- reaction MoCp2* → Mo(Cp)* + (Cp)* on Si-terminated tetragonal MoSi2(112): harmonic transition-state theory on optB88-vdW//rev-vdW-DF2 (remark: the same calculation in rev-vdW-DF2 missed its lab check on barriers; the saddle is mainly another motion than the bond's breaking) log10(kf/s⁻¹) at 200 °C 9.7, log10(kf/s⁻¹) at 300 °C 10.4, log10(kf/s⁻¹) at 400 °C 10.8
- N,N'-diisopropylformamidine adsorbed on α-cristobalite SiO2(101) with 4.9 single silanols per nm², 0.61 intact molecules per nm²: rev-vdW-DF2//r2SCAN+rVV10 (remark: the same calculation in r2SCAN+rVV10 missed its lab check) E_ads (negative for stable adsorption) -1.13 eV
- Al0.75Sc0.25N (wurtzite), Y content 8.33% of cation sites, (0001) layer biaxially strained by +1%, one Al32Sc12Y4N48 quasirandom cell, no configurational averaging: LDA (remark: the same calculation in r2SCAN+rVV10 missed its lab check) ordinary component of the high-frequency dielectric tensor, E ⊥ c 5.46, high-frequency dielectric constant parallel to the c axis 5.72
- wurtzite GaN with Sc on 50% of the cation sites, with the dopants filling adjacent basal planes in turn, stress-free, Ga24Sc24N48 cell: r2SCAN (remark: not checked against measurements) basal-plane static dielectric constant at fixed strain 11.50, static relative permittivity εr along c at constant strain 12.47
- Mo(110) (clean surface), reaction MoO2(acac)2 → MoO2(acac)2* (between the inhibitors; MoO2(acac)2 = bis(acetylacetonato)dioxomolybdenum) at a full inhibitor layer of bis(dimethylamino)dimethylsilane (bound by SiMe2(NMe2)2 → SiC6H17N2* + ½ H2; 2.0 per nm²), 1.54 nm² supercell, gas pressure 10 Pa: transition-state theory on rev-vdW-DF2//r2SCAN+rVV10 (remark: not checked against measurements; from a constrained structure, not a true saddle; the adsorbed precursor is ionized, so this holds only at about one per cell; the inhibitors move aside, over an unknown barrier; the top may be a constrained point on the way into the layer; with estimated vibrations) decadic logarithm of the rate coefficient in s⁻¹ for reaction out of the adsorbed state at 250 °C -1.7
- gaseous TiCl(OH)2, name: chlorodihydroxotitanium: ωB97X-D3(BJ) distance between the titanium and chlorine atoms 2.240 angstrom, Ti(center)–O(ligand) distance 1.785 angstrom, ∠Cl–Ti–O 119 °, O–Ti–O angle 121 °
- bare Cu(111) versus methylated amorphous SiO2 (a model of SiOCH), with 2.8 Si-CH3 and 1.4 OH per nm², initial uptake of RuO4 after the inhibitor butanoic acid (100 Pa; a full layer wherever it stays), precursor at 10 Pa: transition-state theory on rev-vdW-DF2//r2SCAN+rVV10 (no better than guessing on published processes) (remark: this method missed its lab check on sticking probabilities; first steps on ideal surfaces, not a film's selectivity; one patch of a glass that a learned potential made; the limits are for a further step that takes 1 s or no time; the slab may have a lower form; this approach missed its lab check on selectivity; uptake on Cu(111) is rough; uptake on SiOCH may be too low) lower bound on the uptake rate on Cu(111) relative to that on SiOCH at 250 °C, as log10 -1.1, lower bound on the uptake rate on Cu(111) relative to that on SiOCH at 350 °C, as log10 8.5, upper estimate of log10 of the uptake rate on Cu(111) relative to SiOCH at 250 °C 0.6, upper estimate of log10 of the uptake rate on Cu(111) relative to SiOCH at 350 °C 12.0
- gas-phase reaction AsO2Br⁻ → AsOBr + O⁻: ωB97M-V//ωB97X-D3(BJ) (remark: not checked against measurements) reaction energy for dissociation at 0 K 4.34 eV